## Ca3Al2Sb4 (space group Pnnm)
r2SCAN results
crystallographic density Dx: 4.17 g cm⁻³
formation energy with respect to competing phases: 7 meV/atom
cohesive energy per atom: 3.47 eV per atom

## PdAu intermetallic (space group I4_1/amd, no. 141)
r2SCAN results
crystallographic density Dx: 15.57 g cm⁻³
formation energy with respect to competing phases: -11 meV/atom
cohesive energy per atom: 3.87 eV per atom
N(EF): 0.34 per eV per atom

## Sc3O2S2 (space group C2/m)
r2SCAN results
crystallographic density Dx: 3.45 g cm⁻³
formation energy with respect to competing phases: 64 meV/atom
cohesive energy per atom: 6.30 eV per atom
N(EF): 0.40 per eV per atom

## Co4SiO8 (space group F-43m, no. 216)
r2SCAN+U results
crystallographic density Dx: 5.38 g cm⁻³

## Sc2O2Te (space group I4/mmm)
r2SCAN results
crystallographic density Dx: 5.11 g cm⁻³
formation energy with respect to competing phases: 47 meV/atom
cohesive energy per atom: 6.21 eV per atom

## manganese titanium oxide Mn2TiO6 (space group P1, no. 1)
r2SCAN results
crystallographic density Dx: 4.63 g cm⁻³
formation energy with respect to competing phases: 31 meV/atom
cohesive energy per atom: 5.55 eV per atom

## Mn3FeBi4 intermetallic (space group P-3m1, no. 164)
r2SCAN results
crystallographic density Dx: 9.26 g cm⁻³
formation energy with respect to competing phases: 95 meV/atom
cohesive energy per atom: 2.87 eV per atom
N(EF): 0.45 per eV per atom

## LiTaIrIn intermetallic (space group F-43m, no. 216)
r2SCAN results
crystallographic density Dx: 13.01 g cm⁻³